Computed values

Formula; Case; Theory; Remark; ΔSBH for electrons (positive = increase in effective work function) [eV]
O on N's site in a stack of amorphous HfO2 between TiN(001) electrodes; 4.2 Å deep in the electrode from interface 1, site with 6 Ti nearest neighbours, areal density 8.6×10¹³ cm⁻²; LAK; "one site in one model; only its sign was checked against measurements"; 0.00
H on O's site in a stack of amorphous Al2O3 between Mo(110) electrodes; 0.9 Å from the electrode's outer plane at interface 1, at a site bonded to 1 Al + 3 Mo, 8.9×10¹³ per cm²; r²SCAN; "one site in one model; the defect moves or rebonds away from this site; includes a wider rearrangement of the stack; another form of the defect shifts it differently; only its sign was checked against measurements"; -0.12